Computed values

Within transition-state theory on rev-vdW-DF2//r²SCAN+rVV10 (no better than guessing on published processes), the initial uptake of HfCl4 after the inhibitor butylamine (100 Pa; a full layer wherever it stays) on Ru(0001) (clean) vs. a-HfO2 (6.7 OH nm⁻²) (precursor pressure at the surface 10 Pa) (remark: this method missed its lab check on sticking probabilities; first steps on ideal surfaces, not a film's selectivity; one patch of a glass that a learned potential made; this approach missed its lab check on selectivity; uptake on Ru(0001) may be too high) is found to have a lg of the substrate-to-substrate uptake rate ratio, Ru(0001) divided by HfO2, T = 150 °C of 0.0.